Calculated properties

Crystal; Symmetry; Functional; Remark; Energy of formation [eV per atom]
Cd2SiGeO6; R3, no. 146; HSE06; -; -1.8
Ca6Ir6AlGa2; Immm; PET-OMat-S (machine-learned potential); -; -0.6
RhPt2Bi4; C2/m; vdW-DF2; doubtful: it includes the strain energy of another functional's geometry; 0.1
Ga4Cu4Sr; I4/m, no. 87; PET-OMat-S (machine-learned potential); -; -0.2
Li5Sc3; Cmmm; PET-OMAD-S (machine-learned potential); -; 0.2
PdCs2Se2; Pbam, no. 55; PBEsol; -; -0.9
HgMg2Te3; Cc, no. 9; LDA; doubtful: it includes the strain energy of another functional's geometry; -0.6
VTi2O6; Pnnm, no. 58; optB88-vdW; doubtful: it includes the strain energy of another functional's geometry; -3.1